r²SCAN+rVV10 run on NH4AgMoSe4 [P1] finished: electron DOS mass m_de = 2.7 m_0, effective density of states for electrons at T = 300 K = 1.1e+20 cm^-3, energy offset of the second conduction band from the first = 0.06 eV, hole mass = 1.1 m_0, hole DOS mass m_dh = 1.5 m_0, valence band effective density of states N_v at 300 K = 4.8e+19 cm^-3